Simulation summary

molybdenite (MoS2) [P63/mmc, No. 194], pair made of Se substituting for S and a H interstitial defect, 2H polytype, at the measured lattice, charge -1, Cs symmetry, local vibrational mode: the 2nd highest of 3, a bend or wag of H across its bond to S
functional: r2SCAN
isotope shift of the harmonic wavenumber (D in place of the defect's H): -217.5 cm-1
harmonic H/D wavenumber ratio (D in place of the defect's H): 1.394
isotope shift of the harmonic wavenumber (³⁴S in place of ³²S at an S 1.44 Å from the defect's H): -0.5 cm-1

MgO, pair made of B substituting for Mg and B substituting for Mg, charge -1, C2v symmetry, local vibrational mode: the 2nd highest of 5, shared by the defect's B and B
functional: r2SCAN
remark: its lab check passed, but had no case like this
isotope shift of the harmonic wavenumber (¹⁰B in place of ¹¹B at both of the defect's B): 32.3 cm-1

HfSiO4 [I41/amd, No. 141], pair made of B substituting for Si and P substituting for Si, charge 0, Cs symmetry, local vibrational mode: the 5th highest of 6, in a phonon gap
functional: r2SCAN
remark: its lab check passed, but had no case like this
isotope shift of the harmonic wavenumber (¹⁰B in place of ¹¹B at the defect's B): 26.2 cm-1
isotope shift of the harmonic wavenumber (¹⁸O in place of ¹⁶O at an O 1.51 Å from the defect's B): -3.0 cm-1

3C-SiC, pair made of B substituting for Si and B substituting for Si, 3C polytype, charge 0, Cs symmetry, local vibrational mode: the 3rd highest of 4, mostly of atoms other than the defect's B and B, in a phonon gap
functional: r2SCAN
remark: its lab check passed, but had no case like this
isotope shift of the harmonic wavenumber (¹⁰B in place of ¹¹B at both of the defect's B): 2.1 cm-1

HfZrO4 [Pc], N on O's site next to Sc on Hf's site, polar orthorhombic phase, Hf and Zr in alternate (001) planes, charge +1, at a 3-fold site of O, C1 symmetry, local vibrational mode: the only one, mainly a stretch of O-N
functional: r2SCAN
remark: its lab check passed, but had no case like this
isotope shift of the harmonic wavenumber (¹⁵N in place of ¹⁴N at the defect's N): -17.1 cm-1
isotope shift of the harmonic wavenumber (¹⁸O in place of ¹⁶O at an O 1.40 Å from the defect's N): -24.4 cm-1

zinc-blende GaAs [F-43m], B on Ga's site next to interstitial H, charge +1, Cs symmetry, local vibrational mode: the 6th highest of 6, a bend or wag of H across its bonds to As and Ga
functional: r2SCAN
remark: the structure may be metastable in r2SCAN
isotope shift of the harmonic wavenumber (D in place of the defect's H): -100.5 cm-1
harmonic H/D wavenumber ratio (D in place of the defect's H): 1.321

2H-WSe2 [P63/mmc], N on Se's site next to Ta on W's site, 2H polytype, at the measured lattice, charge 0, Cs symmetry, local vibrational mode: the 3rd highest of 4
functional: r2SCAN
isotope shift of the harmonic wavenumber (¹⁵N in place of ¹⁴N at the defect's N): -18.3 cm-1

diamond-cubic Ge [Fd-3m], Al on Ge's site next to C on Ge's site, at the measured lattice, charge -1, C3v symmetry, local vibrational mode: the highest of 4, mainly a stretch of Al-C
functional: r2SCAN
isotope shift of the harmonic wavenumber (¹³C in place of ¹²C at the defect's C): -19.1 cm-1

α-quartz GeO2, pair made of Si substituting for Ge and Si substituting for Ge, charge 0, C1 symmetry, local vibrational mode: the 14th highest of 16, in a phonon gap
functional: r2SCAN
remark: its lab check passed, but had no case like this
isotope shift of the harmonic wavenumber (³⁰Si in place of ²⁸Si at both of the defect's Si): -2.2 cm-1

c-In2O3, pair made of Mg substituting for In and Si substituting for In, charge 0, C1 symmetry, local vibrational mode: the 5th highest of 6 found about its light atoms, mostly of atoms other than the defect's Si and Mg, in a phonon gap
functional: r2SCAN
remark: its lab check passed, but had no case like this; the structure may be metastable in r2SCAN; further local modes may be missing; may lie within the host's longitudinal optical band
isotope shift of the harmonic wavenumber (²⁶Mg in place of ²⁴Mg at the defect's Mg): -0.6 cm-1
isotope shift of the harmonic wavenumber (¹⁸O in place of ¹⁶O at a nearby O): -6.5 cm-1

tetragonal SrTiO3, pair made of Na substituting for Sr and a H interstitial defect, charge 0, C1 but nearly Cs symmetry, local vibrational mode: the only one, mainly a stretch of O-H
functional: r2SCAN
remark: the perfect host has unstable modes in r2SCAN
isotope shift of the harmonic wavenumber (D in place of the defect's H): -1021.5 cm-1
harmonic H/D wavenumber ratio (D in place of the defect's H): 1.375
isotope shift of the harmonic wavenumber (¹⁸O in place of ¹⁶O at an O 0.96 Å from the defect's H): -11.8 cm-1

AlN, pair made of Si substituting for Al and Zr substituting for Al, charge 0, C1 symmetry, local vibrational mode: the only one, mainly a stretch of N-Si
functional: r2SCAN
remark: may lie within the host's longitudinal optical band
isotope shift of the harmonic wavenumber (³⁰Si in place of ²⁸Si at the defect's Si): -5.5 cm-1
isotope shift of the harmonic wavenumber (¹⁵N in place of ¹⁴N at an N 1.70 Å from the defect's Si): -20.1 cm-1

polar orthorhombic HfO2 [Pca21, No. 29], pair made of N substituting for O and a H interstitial defect, charge +2, at a 3-fold site of O, C1 symmetry, local vibrational mode: the 3rd highest of 4, a bend or wag of H across its bond to N
functional: r2SCAN
isotope shift of the harmonic wavenumber (¹⁵N in place of ¹⁴N at the defect's N): -5.8 cm-1
isotope shift of the harmonic wavenumber (¹⁸O in place of ¹⁶O at an O 1.50 Å from the defect's N): -1.2 cm-1

cubic Y2O3, pair made of Si substituting for Y and an O self-interstitial, charge -1, C1 symmetry, local vibrational mode: the 3rd highest of 5 found about its light atoms, mainly a stretch of O-Si
functional: r2SCAN
remark: its lab check passed, but had no case like this
isotope shift of the harmonic wavenumber (³⁰Si in place of ²⁸Si at the defect's Si): -11.7 cm-1
isotope shift of the harmonic wavenumber (¹⁸O in place of ¹⁶O at an O 1.65 Å from the defect's Si): -20.5 cm-1

monoclinic ZrO2, pair made of Ge substituting for Zr and an O self-interstitial, charge +1, C1 symmetry, local vibrational mode: the only one, mainly a stretch of O-O
functional: r2SCAN
remark: its lab check passed, but had no case like this
isotope shift of the harmonic wavenumber (¹⁸O in place of ¹⁶O at the defect's O): -31.6 cm-1
isotope shift of the harmonic wavenumber (¹⁸O in place of ¹⁶O at an O 1.34 Å from the defect's O): -29.8 cm-1

GaN, pair made of Sc substituting for Ga and a N self-interstitial, charge +2, Cs symmetry, local vibrational mode: the 2nd highest of 3, in a phonon gap
functional: r2SCAN
remark: its lab check passed, but had no case like this
isotope shift of the harmonic wavenumber (¹⁵N in place of ¹⁴N at the defect's N): -7.1 cm-1
isotope shift of the harmonic wavenumber (¹⁵N in place of ¹⁴N at an N 1.18 Å from the defect's N): -6.0 cm-1